Calculated properties

Zr$_{3}$Nb$_{2}$Sn$_{3}$ [#193], neutral Nb vacancy, 32-site supercell, all Δμ = 0 relative to the elemental phases
functional: DFT (PBEsol)
formation energy: 1.6 eV

In$_{6}$P$_{2}$AsSb$_{3}$ [#25], neutral native In interstitial, 24-site supercell, all Δμ = 0 relative to the elemental phases
functional: DFT (PBEsol)
remark: doubtful
formation energy: 1.4 eV

InPb$_{2}$I$_{5}$ [#69], neutral I vacancy (14-fold site), 32-site supercell, all Δμ = 0 relative to the elemental phases
functional: HSE06 hybrid DFT
remark: doubtful: it includes the strain energy of another functional's geometry
formation energy: 2.1 eV

ScPdCuSn [#216], neutral Pd-on-Cu antisite defect, 32-site supercell, all Δμ = 0 relative to the elemental phases
functional: HSE06 hybrid DFT
remark: doubtful: it includes the strain energy of another functional's geometry
formation energy: -1.1 eV

NaBa$_{3}$SbO$_{6}$ [#167], neutral Na-on-Ba antisite defect, 44-site supercell, all Δμ = 0 relative to the elemental phases
functional: LAK
remark: doubtful: it includes the strain energy of another functional's geometry
formation energy: 4.6 eV

Mg$_{2}$Cd$_{3}$HgS$_{6}$ [#8], neutral Hg-on-Mg antisite defect (site 2 of 2), 36-site supercell, all Δμ = 0 relative to the elemental phases
functional: DFT (PBEsol)
formation energy: 2.5 eV

SrCaNi4Sn2 [P-6m2], neutral Ni vacancy (7-fold site), 32-atom cell, from the pure elements
functional: PET-OMat-S (machine-learned potential)
formation energy: 0.2 eV

In$_{6}$As$_{5}$Sb [#2], neutral interstitial Li, 24-site supercell, all Δμ = 0 relative to the elemental phases
functional: rMS-RPBEl
remark: doubtful: it includes the strain energy of another functional's geometry
formation energy: -0.5 eV